Computed values

Formula & Symmetry & System & Method & Remark & Result \\
\hline
Cu$_{3}$In$_{2}$Pd$_{4}$(010) surface & C2/m, #12 & d$_{slab}$ = 6.0 Å & HISS & - & computed energy gap 0.00 eV \\
ordered W$_{0.5}$Mo$_{0.5}$Te$_{2}$ & P$\bar{6}$m2, #187 & Br dopant on a Te site (BrTe) (next to 3 Mo), 1/16 substitution & TPSS & - & computed E$_{LUMO}$ − E$_{HOMO}$ 0.000 eV \\
TaVMn & Imma & neutral Mn vacancy, 36-atom cell & r2SCAN+rVV10 & doubtful: the cells may be in different spin or electronic states, so their differences needn't come from the stated change & N(E) within ~0.4 eV of E$_{F}$ 0.878 states/eV per atom \\
dolomite-type C$_{2}$MgO$_{6}$Sr & - & Si dopant on a C site (SiC), 1/8 substitution & DSH & - & computed widest DOS gap near the Fermi level E$_{F}$ 9.190 eV; computed E$_{LUMO}$ − E$_{HOMO}$ 9.190 eV \\
S$_{4}$Se$_{2}$Sn$_{3}$ & P3m1, #156 & - & r2SCAN+D3(BJ) & - & lattice constant a 3.714 angstrom; cell parameter along the c axis 18.20 angstrom \\
Ca$_{8}$Rh & Fm$\bar{3}$m, #225 & - & r2SCAN & - & E$_{f}$ -0.14 eV per atom \\
Ir$_{4}$Ni$_{5}$(110) surface & I4/mmm, #139 & d$_{slab}$ = 11.0 Å & vdW-DF2 & - & N(E) within ~0.2 eV of E$_{F}$ 1.681 states/eV per atom \\
ScFe4P2 & P42/mnm & Cu substituting for Fe, 1 in 16 & PBEsol & - & substitution energy E$_{sub}$ 0.83 eV \\
HfTa$_{3}$V$_{8}$ & P3m1, #156 & Bi dopant on a Ta site (Bi$_{\mathrm{Ta}}$) (next to 4 Ta and 12 V), 11.1% Bi substitution & HSE06 & - & N(E) within ~0.4 eV of E$_{F}$ 0.741 states/eV per atom \\
KCuHfS3 & Cmcm & neutral Cu-on-Hf antisite, 36-atom cell, from the pure elements & SevenNet-0+D3(BJ) (machine-learned potential) & - & formation enthalpy 5.60 eV \\
BrHSTl$_{2}$(100) surface & P2$_{1}$/m, #11 & d$_{slab}$ = 12.0 Å & HSEsol & - & EA 2.81 eV \\
Ni$_{4}$Sn$_{6}$Y & I$\bar{4}$2m, #121 & - & PET-OMat-S (machine-learned potential) & - & G$_{Hill}$ 32.66 GPa; polycrystalline Young's modulus (Hill) 86.55 GPa; C$_{11}$ 133.2 GPa; C$_{12}$ 57.33 GPa; C$_{13}$ 49.44 GPa; C$_{33}$ 165.3 GPa \\
orthorhombic La2CoO4 & Cmce & P substituting for O (6-fold site), 1 in 16 & HSE03 & doubtful & total spin moment per cell 9 Bohr magnetons \\
Br$_{2}$Sr$_{2}$Te & P$\bar{3}$m1, #164 & - & TASK & - & computed widest DOS gap near the Fermi level E$_{F}$ 4.493 eV; computed E$_{LUMO}$ − E$_{HOMO}$ 4.493 eV \\
IrPtSi$_{2}$Zr$_{2}$ & Pmn2$_{1}$, #31 & - & MS0 & doubtful: it includes the strain energy of another functional's geometry & E$_{f}$ -1.13 eV per atom \\
InSe$_{2}$Y & R$\bar{3}$m, #166 & neutral Se vacancy (VSe), 28-atom cell, chemical potentials of the pure elements & HSE06 & doubtful: it includes the strain energy of another functional's geometry & formation enthalpy 3.86 eV \\
ClCuSe$_{2}$ & P2$_{1}$/c, #14 & 2D sheet, layer count 5 & rVV10 & - & electron effective mass 0.89 m₀ \\
Br$_{3}$LiSn & - & neutral Li vacancy (VLi) in a sheet, 20 atoms per supercell & HSE03 & doubtful & EA 5.89 eV \\
VNi6Si & P4/mmm & - & r2SCAN & - & E$_{f}$ -0.31 eV per atom \\
ordered Ta$_{1.5}$Nb$_{0.5}$O$_{5}$ & P1, #1 & neutral O vacancy (VO) (site 1 of 10), 28-atom cell, chemical potentials of the pure elements & optB86b-vdW & doubtful: it includes the strain energy of another functional's geometry & formation enthalpy 6.27 eV \\
AgSn4 & C2/m & neutral Ag vacancy, 30-atom cell & PBEsol & - & N(E) within ~0.4 eV of E$_{F}$ 0.460 states/eV per atom \\
Au$_{2}$HfIn & Fm$\bar{3}$m, #225 & Zn dopant on an In site (ZnIn), 1/8 substitution & r2SCAN+SOC & doubtful: it includes the strain energy of another functional's geometry & substitution energy E$_{sub}$ -0.34 eV \\
AlY$_{4}$Zn$_{3}$ & R$\bar{3}$m, #166 & Mg dopant on a Zn site (MgZn) (site 2 of 2), 16.7% Mg substitution & HSE12 & - & N(E) within ~0.4 eV of E$_{F}$ 0.515 states/eV per atom \\
Cs$_{2}$STe$_{2}$Zn$_{2}$ & C2/m, #12 & - & HSEsol & - & computed lowest direct bandgap 2.534 eV \\
Ge$_{3}$Ir$_{6}$SiY & P$\bar{6}$m2, #187 & neutral Ir self-interstitial (Ir$_{\mathrm{i}}$), 33-atom cell, chemical potentials of the pure elements & LAK & doubtful: it includes the strain energy of another functional's geometry & formation enthalpy 4.85 eV \\
O$_{4}$TiV(110) surface & C222$_{1}$, #20 & d$_{slab}$ = 13.8 Å & HSEsol & - & computed energy gap 1.31 eV \\
Pd$_{5}$Rh(110) surface & P4/mmm, #123 & d$_{slab}$ = 5.8 Å & r2SCAN & - & vacuum work function 5.05 eV \\
TlAuI6 & C2/m & - & PBEsol & - & E$_{f}$ -0.38 eV per atom \\
Bi$_{3}$O$_{7}$Si & P6$_{3}$, #173 & - & r2SCAN+rVV10 & - & N(E) within ~0.4 eV of E$_{F}$ 0.378 states/eV per atom \\
BaY2O4 & Fd-3m & - & HSE06 & - & computed energy gap 4.84 eV \\
Al$_{2}$Te$_{6}$Zn$_{3}$ & R3, #146 & neutral Te vacancy (VTe) (site 3 of 4), 33 atoms per supercell & r2SCAN & - & average outward movement of the atoms coordinating the defect site -0.573 angstrom; maximum host-atom displacement Δr$_{max}$ 0.600 angstrom \\
Al$_{3}$IrTi$_{2}$ & P6$_{3}$/mmc, #194 & neutral Ir on the Ti site (IrTi), 36-atom cell, chemical potentials of the pure elements & SOGGA & - & formation enthalpy -0.18 eV \\